Simulation summary

Task: estimate the DFT (r2SCAN) result for MgPdZn in No. 38.
Answer: calculated band gap E_g 0.00 eV